At the r2SCAN meta-GGA level, Zr₃RhAu₂Al₃ (#189) shows a bulk modulus B of 150 GPa.
At the r2SCAN meta-GGA level, Mn₂RuSi (#216) shows a bulk modulus B of 150 GPa.
According to r2SCAN meta-GGA, CaLaMgTaO₆ (#7) has a bulk modulus B of 154 GPa.
According to r2SCAN meta-GGA, CoPt₂Cu (#166) has a bulk modulus B of 220 GPa.
At the r2SCAN meta-GGA level, TaSeO₅ (#1) shows a bulk modulus B of 38 GPa.
At the r2SCAN+rVV10 level, CaZn₂BiSb (#156) shows a bulk modulus B of 48 GPa.
According to r2SCAN+rVV10, C₅H₁₅NO₆P₂ (#2) has a bulk modulus B of 13 GPa.
At the r2SCAN+U level, CsVO(PO4) (P212121) shows a bulk modulus B of 28 GPa.